With r2SCAN+rVV10, we obtain for the etch step Cl(g) → Cl (on its neighbour Si), with none of the surface's bonds parted (the first reaction of Cl• near the Si-Si back bond of (*Si)2(*SiCl)SiCl; doped with As; As in place of a subsurface Si, two bonds from the site) on Si(100)(2×1)-Cl, one Cl atop each dimer atom (simulation cell with a 1.18 nm² cross-section parallel to the surface) (remark: the product is barely a minimum) a length of the newly formed Si-Cl bond in the product of 2.30 Å.